| compound | symmetry | theory | result |
|---|---|---|---|
| AlTaTi | P6₃/mmc | r²SCAN | density 8.56 g/cm3; energy relative to competing phases -20 meV atom⁻¹; energy of cohesion 5.76 eV per atom; total DOS at the Fermi energy 0.32 per eV per atom |
| VAg₃Te₄ | P4̄3m | r²SCAN | net magnetization 0.00 μB/atom |
| Pb2Ti4O9F2 | C2/m | r²SCAN | net magnetization 0.00 μB/atom |
| V₁₂O₃₁ | Pm | r²SCAN+U | cell volume per atom 12.9 A^3/atom |